DFT results

Al10Si2O19 in Pm was studied in r2SCAN, where its maximum polar-mode LO frequency ω_LO equals 1110 cm^-1. Within r²SCAN+U and HSE06, BaMnSi3O9 in P-6c2 is found to have a maximum polar-mode LO frequency ω_LO of 1114 cm^-1. Within PBEsol+U, monoclinic Ag2CuF6 in P21/c, no. 14 is found to have a maximum polar-mode LO frequency ω_LO of 529 cm^-1. Within r2SCAN, monoclinic Cu2In2TeS3 in C2, no. 5 is found to have a maximum polar-mode LO frequency ω_LO of 322 cm^-1. Within r²SCAN+U and HSE06, inverse spinel NiMn2O4 in Imma, no. 74 is found to have a maximum polar-mode LO frequency ω_LO of 680 cm^-1. Within r2SCAN, Ca3N2 in Ia-3 is found to have a maximum polar-mode LO frequency ω_LO of 518 cm^-1. orthorhombic Sr2InTiS5 in Cmc21, no. 36 was studied in r²SCAN and HSE06, where its maximum polar-mode LO frequency ω_LO equals 389 cm^-1. Within r2SCAN, orthorhombic Li2PdO2 in Immm, no. 71 is found to have a maximum polar-mode LO frequency ω_LO of 675 cm^-1.